DFT results

1. Ta3NbC2N2 (space group P-6m2), (11-20) surface, 4.5 Å film: HSE03 density of states within about 0.2 eV of the Fermi energy 0.605 states/eV per atom
2. HgCdOSe (space group Pca21), (100)-oriented surface, 6.7 Å thick: HSE06 hybrid DFT (remark: doubtful: it includes the strain energy of another functional's geometry) specific surface energy 0.26 J m-2
3. intermetallic NiAu2, (001) slab, ca. 13 Å thick, outermost gold exchanged for palladium: DFT (PBEsol) density of states within about 0.2 eV of the Fermi energy 1.051 states/eV per atom, spin polarization around the Fermi energy -59.28 %, maximum spin magnetic moment on a single atom 0.639 μB
4. BiSbSe2Te (space group P21/m), 2D sheet, 1L: rVV10 EA 5.00 eV
5. SnTe2 (space group Pa-3), (110) surface, 5.3 Å film: r2SCAN meta-GGA (remark: doubtful: it includes the strain energy of another functional's geometry) specific surface energy 0.14 J m-2
6. trichromium dicarbide (Cr3C2) (space group Cmcm), tin substituting for chromium (site 1 of 2), site fraction 1/18: WC density of states within about 0.4 eV of the Fermi energy 0.764 states/eV per atom
7. Sc2GeTe (space group R3m): DFT (PBEsol) cell volume per atom 22.7 A^3/atom
8. Hg4SSe2Te (space group I-42m), neutral selenium-site vacancy, 32 atoms per supercell: DFT (PBEsol) calculated width of the largest electronic gap close to EF 0.205 eV, calculated HOMO-LUMO gap 0.205 eV
9. ZrHf2S5Te (space group P1): r2SCAN+D3(BJ) direction-averaged hole mass mh (harmonic mean) 0.432 m₀, excess enthalpy over a mechanical mixture of R3 Hf3S5Te and R3 Zr3S5Te 0.343 meV/atom
10. selenium monosulfide (SeS) (space group P212121), antimony substituting for sulfur (site 2 of 2), site fraction 1/16: r2SCAN-L (remark: doubtful: it includes the strain energy of another functional's geometry) substitution energy E_sub 0.26 eV
11. hexagonal zirconium(II) oxide: r2SCAN+SOC (remark: doubtful: the average over energy may be far from the value at the Fermi level itself, and can even change the other way) density of states within about 0.4 eV of the Fermi energy 0.051 states/eV per atom
12. Gd2S3-type scandium sesquioxide, (100)-oriented surface, 5.6 Å thick: HSE06 hybrid DFT valence band maximum below the vacuum level 7.69 eV